When mercurous chloride (I4/mmm, #139) is calculated with r2SCAN+D3(BJ), the lowest optical phonon at the zone centre (negative if imaginary) is 40.57 cm⁻¹. When Sn2ScNbO6 (P4/mmm, #123) is calculated with SevenNet-0 (machine-learned potential), the lowest optical phonon at the zone centre (negative if imaginary) is -244.4 cm⁻¹. When zinc silicon arsenide (I-42d, #122) (using the CdSiAs2 cell parameters) is calculated with PET-OMat-S (machine-learned potential), the lowest optical phonon at the zone centre (negative if imaginary) is 74.02 cm⁻¹. When ordered Mo0.5W0.5S2 (P-6m2, #187) (under biaxial strain of -1% in the (0001) plane) is calculated with GFN1-xTB (tight binding) (remark: doubtful: it relaxed to a cell whose proportions differ from the given one's by over 8%), the lowest optical phonon at the zone centre (negative if imaginary) is 23.95 cm⁻¹. When In3GaPAs3 (Pmm2) is calculated with PBEsol, the lowest optical phonon at the zone centre (negative if imaginary) is 45.30 cm⁻¹. When Al4SbPAs2 (Pm, #6) (uniaxial strain ε = +0.75% along [001]) is calculated with GFN1-xTB (tight binding), the lowest optical phonon at the zone centre (negative if imaginary) is -35.42 cm⁻¹. We ran MACE-MPA-0 (machine-learned potential) on EuZn2PAs (P3m1, #156) and found that its lowest optical phonon at the zone centre (negative if imaginary) is 77.46 cm⁻¹. We ran MACE-MPA-0 (machine-learned potential) on CoPd2Ni (Pmm2) and found that its lowest optical phonon at the zone centre (negative if imaginary) is 111.4 cm⁻¹. We ran PBE on CeOTe (F-43m, #216) and found that its lowest optical phonon at the zone centre (negative if imaginary) is -133.3 cm⁻¹. When a sheet of W2Se3S (-1% biaxial strain in its plane) is calculated with Stillinger-Weber (force field), the lowest optical phonon at the zone centre (negative if imaginary) is 120.3 cm⁻¹. When zirconium nitride (P6_3/mmc, #194) (under biaxial strain of +2.25% in the (10-10) plane) is calculated with r²SCAN, the lowest optical phonon at the zone centre (negative if imaginary) is 155.8 cm⁻¹. When wurtzite ZnS (P63mc) is calculated with PBEsol, the lowest optical phonon at the zone centre (negative if imaginary) is 65.12 cm⁻¹. When cinnabar-type mercury selenide is calculated with PET-OMat-S+D3(BJ) (machine-learned potential), the lowest optical phonon at the zone centre (negative if imaginary) is 30.95 cm⁻¹. When CuGaOTe (P3m1, #156) is calculated with PBEsol, the lowest optical phonon at the zone centre (negative if imaginary) is -63.22 cm⁻¹. When titanium orthosilicate (Cmmm, #65) is calculated with rigid-ion Morse (force field), the lowest optical phonon at the zone centre (negative if imaginary) is 38.62 cm⁻¹. We ran r²SCAN on Mg2Bi (P6/mmm) and found that its lowest optical phonon at the zone centre (negative if imaginary) is -116.7 cm⁻¹. When Ti2RuCu (P21/m) is calculated with PET-OMat-S (machine-learned potential), the lowest optical phonon at the zone centre (negative if imaginary) is 93.35 cm⁻¹. We ran SevenNet-l3i5 (machine-learned potential) on CoNi2AgAl4 (Pmmm) (remark: doubtful: it relaxed to a cell whose proportions differ from the given one's by over 8%) and found that its lowest optical phonon at the zone centre (negative if imaginary) is 61.56 cm⁻¹. When Ga4AlN2Sb3 (R3m) is calculated with PET-OMat-S (machine-learned potential), the lowest optical phonon at the zone centre (negative if imaginary) is 29.34 cm⁻¹. When GaBNP (P-6m2, #187) (under biaxial strain of -1% in the (0001) plane) is calculated with PBE+D3(BJ), the lowest optical phonon at the zone centre (negative if imaginary) is 22.24 cm⁻¹. When Ga2AlPAs2 (Imm2, #44) is calculated with PBE, the lowest optical phonon at the zone centre (negative if imaginary) is 77.40 cm⁻¹. When SrCaSbI (Pmmm, #47) is calculated with LDA, the lowest optical phonon at the zone centre (negative if imaginary) is 41.74 cm⁻¹. When NaLiAs2F12 (R-3m, #166) is calculated with PET-MAD-S 1.6 (machine-learned potential), the lowest optical phonon at the zone centre (negative if imaginary) is -53.75 cm⁻¹. When zircon-type LuVO4 (I41/amd) (+1.5% uniaxial strain along [001]) is calculated with PBE, the lowest optical phonon at the zone centre (negative if imaginary) is 94.78 cm⁻¹.